Simulation summary

With PBEsol on r2SCAN+rVV10 geometries, we obtain for a free-standing rutile (P42/mnm) GeO2(110) slab with 6 cation layers (2×1 lateral cell (36 Å²), no adsorbates, 1 substitutional Hf at Ge sites, dopants in cation layer 1 from the surface) (remark: the same calculation in r2SCAN+rVV10 missed its lab check) a segregation energy from the film's middle (negative if favorable) of -0.176 eV per Hf.